Computed values

| compound | symmetry | method | result |
|---|---|---|---|
| Ag2LiSbSe4 | P-42m | r2SCAN | lowest optical phonon at the zone centre (negative if imaginary) 22.85 cm⁻¹ |
| MgGeN2 | Cm | SevenNet-l3i5+D3(BJ) (machine-learned potential) | lowest optical phonon at the zone centre (negative if imaginary) 138.2 cm⁻¹ |
| Li2GeF6 (lithium hexafluorogermanate) | P321 | r2SCAN | lowest optical phonon at the zone centre (negative if imaginary) 81.18 cm⁻¹; mean electronic relative permittivity 2.039; long-wavelength refractive index (mean over directions) 1.428; birefringence (extraordinary less ordinary index) -0.013 |
| AlCuAg2 | P4/mmm | PBEsol | lowest optical phonon at the zone centre (negative if imaginary) 88.53 cm⁻¹ |
| U3Si (triuranium silicide) | I4/mmm | MACE-MPA-0 (machine-learned potential) | lowest optical phonon at the zone centre (negative if imaginary) 30.76 cm⁻¹ |
| NiRhCo4 | P-6m2 | HSE06 | lowest optical phonon at the zone centre (negative if imaginary) 69.35 cm⁻¹ |
| Fe4CoPd3 | P4/mmm | PET-OMat-S (machine-learned potential) | lowest optical phonon at the zone centre (negative if imaginary) 66.34 cm⁻¹ |
| Ni2IrTiGe2 | P4mm | HSE06 | lowest optical phonon at the zone centre (negative if imaginary) 34.12 cm⁻¹ |